α-cristobalite SiO2(101) surface with 4.9 single silanol groups/nm², reaction O-H* + SiI4 → O-SiI3* + HI (first ligand exchange), 1.63 nm² surface cell by HSE06-D3(BJ)//r²SCAN+rVV10 with a CCSD(T) cluster correction (remark: r2SCAN+rVV10 missed its lab check on barriers) -> activation energy from the adsorbed state 1.16 eV, relative energy of the TS (separated reactants = 0) 0.32 eV, transition-state energy relative to the adsorbed products 1.55 eV, largest energy rise from any state to any later state along the reaction coordinate, including product desorption 1.16 eV